Calculated properties

According to DFT (r2SCAN), an O vacancy (charge +2) in amorphous In-Ga-Zn oxide (In:Ga:Zn = 3:2:1) (remark: not checked against measurements; a learned potential made the glass; with the core hole its sign may differ; some sites aren't minima in HSE06; some sites include a lasting rearrangement of the glass) has a 1σ of the initial-state O 1s ΔBE across 36 sites (mean over O within 4 Å of the defect, vs. the same atoms without the defect) of 0.13 eV.